Calculated properties

Rb₃S₁₂Sc₈ in P2/m, no. 10 / r2SCAN meta-GGA / shear modulus: 30 GPa / Young's modulus: 76 GPa
CsSbTeTh in R3m, no. 160 / r²SCAN+rVV10 / shear modulus: 17 GPa / Young's modulus: 44 GPa
Cd4Ti8N7 in R-3m / r2SCAN meta-GGA / shear modulus: 85 GPa / Young's modulus: 214 GPa
BaCaPd₄Si₄ in P4/mmm, no. 123 / r2SCAN meta-GGA / shear modulus: 34 GPa / Young's modulus: 86 GPa
ordered HgTe₀.₅S₀.₅ in I4̄2d, no. 122 / r²SCAN+rVV10 / shear modulus: 13 GPa / Young's modulus: 36 GPa
Cu₄O₅W in I4, no. 79 / r2SCAN meta-GGA / shear modulus: 40 GPa / Young's modulus: 111 GPa
ordered W₀.₅Mo₀.₅O₃ in P2₁, no. 4 / r²SCAN+U / shear modulus: 45 GPa / Young's modulus: 101 GPa
GaRbSSe₃Zn₂ in C2/c, no. 15 / r2SCAN meta-GGA / shear modulus: 20 GPa / Young's modulus: 51 GPa